First-principles data

Within r2SCAN+rVV10 with HSE06 band edges, interstitial Ta in trigonal Te [P3121] (remark: an unsure finite-size correction; a lower state may be missing; a charge may not be stable; such peaks were too low in GaN; this method missed its lab check on levels) is found to have an emission peak energy for radiative hole capture in charge state +1 of 0.29 eV.